DFT results

According to RPBE against the same mixture, Li₃PO₂F₄ in Ama2 (compare: mixture) has a RPBE reaction energy for formation from the competing phases of -11 meV atom⁻¹. According to RPBE against the same mixture, CsInTe₃ in P2₁/c (compare: mixture) has a RPBE reaction energy for formation from the competing phases of -34 meV atom⁻¹. At the RPBE against the same mixture level, CsGeF₃ in R3m (compare: mixture) shows a RPBE reaction energy for formation from the competing phases of 5 meV atom⁻¹. According to RPBE against the same mixture, dehydroxylated pyrophyllite (Al2Si4O11) in P-1 (compare: mixture) has a RPBE reaction energy for formation from the competing phases of -8 meV atom⁻¹. At the RPBE against the same mixture level, Tl₂Cu₂SnS₄ in Ibam (compare: mixture) shows a RPBE reaction energy for formation from the competing phases of 55 meV atom⁻¹. At the RPBE against the same mixture level, Ba₂BC₂N₂(CN) in Cm (compare: mixture) shows a RPBE reaction energy for formation from the competing phases of 312 meV atom⁻¹. At the RPBE against the same mixture level, WNiIr in P21/m (compare: mixture) shows a RPBE reaction energy for formation from the competing phases of 22 meV atom⁻¹. According to RPBE against the same mixture, Mg(ClO₄)₂ (anhydrous magnesium perchlorate) in I-4m2 (compare: mixture) has a RPBE reaction energy for formation from the competing phases of 349 meV atom⁻¹. At the RPBE against the same mixture level, Ba₂NdBiO₆ in P2₁/c (compare: mixture) shows a RPBE reaction energy for formation from the competing phases of -36 meV atom⁻¹. According to RPBE against the same mixture, Pb₂HfTiO₆ in R3m (compare: mixture) has a RPBE reaction energy for formation from the competing phases of 43 meV atom⁻¹. According to RPBE against the same mixture, SrCu₂GeSe₄ in Ama2 (compare: mixture) has a RPBE reaction energy for formation from the competing phases of 7 meV atom⁻¹. According to RPBE against the same mixture, CuF₃ (copper trifluoride) in R-3c (compare: mixture) has a RPBE reaction energy for formation from the competing phases of -61 meV atom⁻¹. At the RPBE against the same mixture level, Hf₂Zr₃N₆ in C2/m (compare: mixture) shows a RPBE reaction energy for formation from the competing phases of 15 meV atom⁻¹. According to RPBE against the same mixture, YB₂C₂ in P4/mbm (compare: mixture) has a RPBE reaction energy for formation from the competing phases of -11 meV atom⁻¹. At the RPBE against the same mixture level, PmSmN₂ in R-3m (compare: mixture) shows a RPBE reaction energy for formation from the competing phases of 1 meV atom⁻¹. At the RPBE against the same mixture level, K₄CrSe₂Cl₃ in R-3m (compare: mixture) shows a RPBE reaction energy for formation from the competing phases of 60 meV atom⁻¹. At the RPBE against the same mixture level, MoCoB in Pnma (compare: mixture) shows a RPBE reaction energy for formation from the competing phases of -22 meV atom⁻¹. According to RPBE against the same mixture, HgHfO₃ in R-3c (compare: mixture) has a RPBE reaction energy for formation from the competing phases of 116 meV atom⁻¹. At the RPBE against the same mixture level, LuYO₃ in Cm (compare: mixture) shows a RPBE reaction energy for formation from the competing phases of 59 meV atom⁻¹. At the RPBE against the same mixture level, La(OH)₃·5H₂O in Cm (compare: mixture) shows a RPBE reaction energy for formation from the competing phases of 2 meV atom⁻¹. According to RPBE against the same mixture, TiP₂ (titanium diphosphide) in Pnma (compare: mixture) has a RPBE reaction energy for formation from the competing phases of -4 meV atom⁻¹. According to RPBE against the same mixture, MgCN₂ (magnesium carbodiimide) in R-3m (compare: mixture) has a RPBE reaction energy for formation from the competing phases of -222 meV atom⁻¹. According to RPBE against the same mixture, ScMgIn in P3m1 (compare: mixture) has a RPBE reaction energy for formation from the competing phases of 38 meV atom⁻¹. At the RPBE against the same mixture level, NdSmO₃ in Cmc2₁ (compare: mixture) shows a RPBE reaction energy for formation from the competing phases of 63 meV atom⁻¹.